Simulation summary

DFT-r2SCAN predicts that an O atom (bonded to 1 Ga and 2 Zn; to 1 Ga and 3 Zn without the defect; 3.96 Å from the defect) at an O vacancy holding one H (charge +1; as H on metal; the missing O was bonded to 1 In, 1 Ga and 2 Zn; nearest metals Ga at 1.9 Å, Zn at 2.3 Å, Zn at 2.4 Å, In at 2.5 Å and Zn at 3.2 Å) in amorphous InGaZnO$_4$ (remark: such values missed their lab check; a learned potential made the glass; the sign means little, as η is near 1) has an electric quadrupole coupling constant C_Q of the O-17 nucleus of 5.20 MHz and an EFG asymmetry parameter η of 0.96.
HSE06 on r²SCAN geometries gives an O atom (neighbours Ga at 1.89 Å (which has 3 O), Zn at 1.98 Å (4 O), In at 2.09 Å (5 O); 2.6 Å from the defect) at an O vacancy (charge 0; the missing O was bonded to 2 In and 1 Ga; nearest metals Ga at 1.6 Å, In at 1.7 Å, In at 2.2 Å, Zn at 3.8 Å and In at 3.9 Å) in amorphous In-Ga-Zn oxide (In:Ga:Zn = 2:1:1) (remark: such values missed their lab check; a learned potential made the glass) an electric quadrupole coupling constant C_Q of the O-17 nucleus of 6.05 MHz and an EFG asymmetry parameter η of 0.61.
LAK on r²SCAN geometries gives an O atom (bonded to 1 In and 2 Ga; 3.80 Å from the defect) at an O vacancy holding two H (charge +2; as one H on metal and a hydroxyl; the missing O was bonded to 2 In and 2 Ga; nearest metals Ga at 1.8 Å, Ga at 2.2 Å, In at 2.4 Å, In at 2.5 Å and Zn at 3.5 Å) in amorphous In-Ga-Zn oxide (In:Ga:Zn = 4:2:3) (remark: such values missed their lab check; a learned potential made the glass) an electric quadrupole coupling constant C_Q of the O-17 nucleus of -2.91 MHz.
LAK on r²SCAN geometries predicts that an O atom (bonded to 2 In and 2 Zn at 1.97 to 2.19 Å) in amorphous In-Ga-Zn-O (In:Ga:Zn = 2:2:1) (pristine, quenched model 5) (remark: such values missed their lab check; a learned potential made the glass) has an electric quadrupole coupling constant C_Q of the O-17 nucleus of -2.93 MHz.
HSE06 on r²SCAN geometries predicts that an O atom (bonded to 2 In and 2 Zn at 1.99 to 2.19 Å) in amorphous In-Ga-Zn-O (In:Ga:Zn = 3:1:1) (pristine, quenched model 4) (remark: such values missed their lab check; a learned potential made the glass) has an electric quadrupole coupling constant C_Q of the O-17 nucleus of 2.27 MHz.
DFT-r2SCAN gives an O atom (bonded to 3 Ga; 3.43 Å from the defect) at an O vacancy holding two H (charge +2; as one H on metal and a hydroxyl; the missing O was bonded to 3 Ga; nearest metals Ga at 1.8 Å, Ga at 1.9 Å, Ga at 2.2 Å, Ga at 2.8 Å and Ga at 2.9 Å) in amorphous Ga2O3 (remark: such values missed their lab check; a learned potential made the glass) an electric quadrupole coupling constant C_Q of the O-17 nucleus of 5.09 MHz and an EFG asymmetry parameter η of 0.50.
DFT-r2SCAN predicts that an O atom (bonded to 1 Ga and 3 Zn; 3.72 Å from the defect) at interstitial H (charge +1; as a hydroxyl; nearest metals Zn at 2.5 Å, Zn at 2.5 Å, Zn at 2.7 Å, Zn at 2.9 Å and Zn at 3.2 Å) in amorphous gallium-zinc oxide (1:2 Ga:Zn) (remark: such values missed their lab check; a learned potential made the glass; includes a lasting rearrangement of the glass) has an electric quadrupole coupling constant C_Q of the O-17 nucleus of 3.19 MHz and an EFG asymmetry parameter η of 0.57.
HSE06 on r²SCAN geometries gives an O atom (bonded to 1 In and 2 Zn; to 1 In and 3 Zn without the defect; 2.40 Å from the defect) at an O vacancy (charge 0; the missing O was bonded to 1 In, 1 Ga and 1 Zn; nearest metals Ga at 1.4 Å, Zn at 1.5 Å, In at 2.8 Å, Ga at 3.3 Å and Zn at 3.5 Å) in amorphous In-Ga-Zn-O (In:Ga:Zn = 1:1:4) (remark: such values missed their lab check; a learned potential made the glass) an electric quadrupole coupling constant C_Q of the O-17 nucleus of 4.95 MHz.
HSE06 on r²SCAN geometries gives an O atom (bonded to 3 In at 2.14 to 2.27 Å) in amorphous In$_2$O$_3$ (pristine, quenched model 2) (remark: such values missed their lab check; a learned potential made the glass; the sign means little, as η is near 1) an electric quadrupole coupling constant C_Q of the O-17 nucleus of -4.06 MHz.
DFT-r2SCAN predicts that an O atom (neighbours Ga at 1.84 Å (which has 4 O), Ga at 1.86 Å (5 O), In at 2.40 Å (6 O); 2.36 Å from the defect) at interstitial H (charge -1; as H on metal; nearest metals Ga at 1.5 Å, Ga at 2.2 Å, Ga at 2.8 Å, Ga at 3.1 Å and Ga at 3.7 Å) in amorphous indium-gallium oxide (1:2 In:Ga) (remark: such values missed their lab check; a learned potential made the glass; usually not the lowest form at this charge; includes a lasting rearrangement of the glass) has an electric quadrupole coupling constant C_Q of the O-17 nucleus of -5.82 MHz and an EFG asymmetry parameter η of 0.40.
LAK on r²SCAN geometries predicts that an O atom (bonded to 4 Zn; 3.57 Å from the defect) (the higher in coupling of 2 such) at an O vacancy holding one H (charge -1; as H on metal; the missing O was bonded to 4 Zn; nearest metals Zn at 1.4 Å, Zn at 1.6 Å, Zn at 1.8 Å, Zn at 2.2 Å and Zn at 3.6 Å) in amorphous gallium-zinc oxide (1:5 Ga:Zn) (remark: such values missed their lab check; a learned potential made the glass; metals trap two of the electrons, and in HSE06 such forms are almost never as stable as charge +1) has an electric quadrupole coupling constant C_Q of the O-17 nucleus of 3.32 MHz.
DFT-r2SCAN predicts that an O atom (bonded to 2 Ga and 1 Zn; 1.90 Å from the defect) at interstitial H (charge +1; as a hydroxyl; nearest metals Ga at 2.5 Å, Zn at 2.6 Å, Zn at 2.6 Å, Ga at 2.7 Å and In at 2.7 Å) in amorphous In-Ga-Zn-O (In:Ga:Zn = 1:1:2) (remark: such values missed their lab check; a learned potential made the glass) has an electric quadrupole coupling constant C_Q of the O-17 nucleus of 4.61 MHz and an EFG asymmetry parameter η of 0.48.
LAK on r²SCAN geometries gives an O atom (bonded to 3 Ga; to 3 Ga and 1 Zn without the defect; 3.31 Å from the defect) at an O vacancy (charge 0; the missing O was bonded to 1 Ga and 2 Zn; nearest metals Zn at 1.3 Å, Ga at 1.8 Å, Zn at 2.8 Å, Ga at 3.0 Å and Zn at 3.1 Å) in amorphous gallium-zinc oxide (2:1 Ga:Zn) (remark: such values missed their lab check; a learned potential made the glass; includes a lasting rearrangement of the glass) an electric quadrupole coupling constant C_Q of the O-17 nucleus of 3.11 MHz.
DFT-r2SCAN predicts that an O atom (bonded to 1 In and 3 Zn; 2.78 Å from the defect) at an O vacancy (charge 0; the missing O was bonded to 1 In and 3 Zn; nearest metals Zn at 1.4 Å, Zn at 1.8 Å, In at 2.0 Å, Zn at 2.5 Å and Zn at 3.1 Å) in amorphous indium-zinc oxide (1:3 In:Zn) (remark: such values missed their lab check; a learned potential made the glass; the structure isn't a minimum in HSE06) has an electric quadrupole coupling constant C_Q of the O-17 nucleus of 1.91 MHz and an EFG asymmetry parameter η of 0.13.
HSE06 on r²SCAN geometries predicts that an O atom (bonded to 3 In and 1 Ga; 3.25 Å from the defect) at interstitial H (charge +1; as a hydroxyl; nearest metals In at 2.4 Å, Ga at 2.6 Å, In at 2.7 Å, In at 2.9 Å and Ga at 3.2 Å) in amorphous indium-gallium oxide (3:1 In:Ga) (remark: such values missed their lab check; a learned potential made the glass) has an electric quadrupole coupling constant C_Q of the O-17 nucleus of -1.94 MHz.
LAK on r²SCAN geometries gives an O atom (bonded to 2 In, 1 Ga and 1 Zn; 3.43 Å from the defect) at interstitial H (charge +1; as a hydroxyl; nearest metals Ga at 2.5 Å, Ga at 2.5 Å, In at 2.6 Å, Ga at 2.9 Å and Ga at 3.3 Å) in amorphous In-Ga-Zn-O (In:Ga:Zn = 1:2:1) (remark: such values missed their lab check; a learned potential made the glass) an electric quadrupole coupling constant C_Q of the O-17 nucleus of 2.60 MHz.